First-principles data

At the r2SCAN+rVV10 level, monoclinic NbBr4 [C2/m] shows a field gradient Vzz (Nb) of 1.19 ×10²¹ V/m², a field gradient's asymmetry (Nb) of 0.18, a quadrupole coupling size (Nb) of 9.24 MHz and a highest NQR line (Nb) of 1.54 MHz.